Calculated properties

An inhibitor layer of pivalic acid (bound by tBuCOOH + OH* → C5H9O2* + H2O) on non-crystalline SiO2 with 4.1 surface OH groups per square nanometer (supercell area of 1.45 nm²) was studied in optB88-vdW//r²SCAN+rVV10 (remark: r2SCAN+rVV10 missed its lab check on layers' densities and losses; one patch of a glass that a learned potential made; the slab has a lower form), where its reaction energy per additional molecule on increasing the coverage from 0 to 0.7 nm⁻² equals -0.41 eV, its reaction energy per additional molecule on increasing the coverage from 0.7 to 1.4 nm⁻² equals -0.33 eV, its reaction energy per additional molecule on increasing the coverage from 1.4 to 2.1 nm⁻² equals -0.01 eV, its reaction energy per additional molecule on increasing the coverage from 2.1 to 2.8 nm⁻² equals 0.02 eV and its reaction energy per additional molecule on increasing the coverage from 2.8 to 3.4 nm⁻² equals 1.05 eV.
Within r²SCAN+rVV10, an inhibitor layer of butyl(dimethylamino)dimethylsilane (bound by SiMe2(nBu)(NMe2) → SiC8H20N* + ½ H2) on clean W(110) (supercell area of 1.48 nm²) (remark: this method missed its lab check on layers' densities and losses) is found to have a reaction energy per additional molecule on increasing the coverage from 0 to 0.7 nm⁻² of -1.93 eV, a reaction energy per additional molecule on increasing the coverage from 0.7 to 1.3 nm⁻² of -1.69 eV, a reaction energy per additional molecule on increasing the coverage from 1.3 to 2 nm⁻² of -0.81 eV and a reaction energy per additional molecule on increasing the coverage from 2 to 2.7 nm⁻² of -0.13 eV.
An ordered monolayer of the phosphonic acid C12H27O3P (R-PO(OH)2 → RPO3* + H2, R = dodecyl) on clean Cu(100) was studied in rev-vdW-DF2 (remark: not checked against measurements; a small difference, which magnifies errors), where its incremental reaction energy per added molecule (3.94 → 4.51 nm⁻², negative if exothermic) equals 0.1 eV and its incremental reaction energy per added molecule (4.51 → 5.26 nm⁻², negative if exothermic) equals 2.7 eV.
Within r²SCAN+rVV10 on rev-vdW-DF2 geometries, an ordered monolayer of the carboxylic acid C13H23F3O2 (R-COOH → RCOO* + H*, R = 12,12,12-trifluorododecyl, H* on a surface anion) on bare α-Al2O3(0001) (remark: not checked against measurements; a small difference, which magnifies errors) is found to have an incremental reaction energy per added molecule (2.56 → 3.41 nm⁻², negative if exothermic) of -4.2 eV.
Within RPBE//r²SCAN+rVV10, an inhibitor layer of CF3COOH (bound by CF3COOH → C2O2F3* + ½ H2) on clean Ru(0001) (supercell area of 1.57 nm²) (remark: r2SCAN+rVV10 missed its lab check on layers' densities and losses) is found to have a reaction energy per additional molecule on increasing the coverage from 4.4 to 5.1 nm⁻² of 0.12 eV, a reaction energy per additional molecule on increasing the coverage from 5.1 to 5.7 nm⁻² of 1.48 eV, a reaction energy per additional molecule on increasing the coverage from 5.7 to 6.3 nm⁻² of 2.24 eV and a reaction energy per additional molecule on increasing the coverage from 6.3 to 7 nm⁻² of 5.05 eV.
An inhibitor layer of hexafluoroacetylacetone (enol) (bound by Hhfac + OH* → C5HO2F6* + H2O) on non-crystalline HfO2 with 6.7 surface OH groups per square nanometer (supercell area of 1.19 nm²) was studied in rev-vdW-DF2//r²SCAN+rVV10 (remark: r2SCAN+rVV10 missed its lab check on layers' densities and losses; one patch of a glass that a learned potential made), where its reaction energy per additional molecule on increasing the coverage from 0 to 0.8 nm⁻² equals -0.68 eV, its reaction energy per additional molecule on increasing the coverage from 0.8 to 1.7 nm⁻² equals -0.77 eV, its reaction energy per additional molecule on increasing the coverage from 1.7 to 2.5 nm⁻² equals -0.41 eV and its reaction energy per additional molecule on increasing the coverage from 2.5 to 3.3 nm⁻² equals 0.69 eV.
Within RPBE//r²SCAN+rVV10, an inhibitor layer of hexanethiol (bound by HexSH → C6H13S* + ½ H2) on clean (100) surface of TiN (supercell area of 1.78 nm²) (remark: r2SCAN+rVV10 missed its lab check on layers' densities and losses; its electronic state is in doubt) is found to have a reaction energy per additional molecule on increasing the coverage from 5.6 to 6.2 nm⁻² of 2.19 eV.
Within rev-vdW-DF2, an ordered monolayer of the carboxylic acid C12H24O2 (R-COOH → RCOO* + H*, R = undecyl, H* on a surface anion) on pristine anatase TiO2(101) (remark: not checked against measurements; a small difference, which magnifies errors) is found to have an incremental reaction energy per added molecule (2.58 → 3.45 nm⁻², negative if exothermic) of -2.2 eV and an incremental reaction energy per added molecule (3.45 → 5.17 nm⁻², negative if exothermic) of -2.0 eV.